r2SCAN gives orthorhombic Pt2PdZnO6 in #65 a volume of 11 Å³/atom.

r2SCAN gives trigonal Pr10Si6O22CN4 in #143 a volume of 14 Å³/atom.